## triclinic C24H18CuN8O2 in P-1
r²SCAN+rVV10 results
bulk modulus: 17 GPa

## triclinic Bi1 Fe1 O1 Te2 in P1
r2SCAN meta-GGA results
bulk modulus: 29 GPa

## rhombohedral Co8 Nb1 Zr3 in R3m
r2SCAN meta-GGA results
bulk modulus: 175 GPa

## monoclinic Ca1 Co1 O6 Te1 in C2
r²SCAN+U results
bulk modulus: 118 GPa

## tetragonal Cu5 In2 Zn1 in P4/mmm
r2SCAN meta-GGA results
bulk modulus: 122 GPa

## tetragonal Ga3 Ir4 La2 Sn1 in P-4m2
r2SCAN meta-GGA results
bulk modulus: 141 GPa

## triclinic Au2 K2 S4 Sn1 in P-1
r²SCAN+rVV10 results
bulk modulus: 23 GPa

## triclinic B1 Be1 Li1 O3 in P-1
r2SCAN meta-GGA results
bulk modulus: 104 GPa

## tetragonal Cu1 Fe1 Mn1 S4 in P4_122
r2SCAN meta-GGA results
bulk modulus: 87 GPa

## V5Mo4Ni in P4/mmm
r2SCAN meta-GGA results
bulk modulus: 225 GPa

## NiSe2 in P-3m1
r²SCAN+rVV10 results
bulk modulus: 62 GPa

## tetragonal Ba1 Cu1 S2 in P4/nmm
r2SCAN meta-GGA results
bulk modulus: 59 GPa